First-principles data

* HfTiPd4O12 (C2/m): SCAN (remark: doubtful: it includes the strain energy of another functional's geometry) enthalpy of mixing ΔH_mix from the P-31m end members TiPd2O6 and HfPd2O6 7.383 meV atom⁻¹